Calculated properties

At the ωB97M-V//ωB97X-D3(BJ) level, gaseous BMe2(OiPr) (name: isopropoxydimethylborane) shows an E(cation, optimized) − E(cation, neutral geometry) of -0.70 eV.
At the ωB97M-V//ωB97X-D3(BJ) level, gaseous HfI(NMe2) (name: (dimethylamido)iodohafnium) shows an E(cation, optimized) − E(cation, neutral geometry) of -0.25 eV and a change in anion energy upon geometry optimization from the neutral structure of -0.20 eV.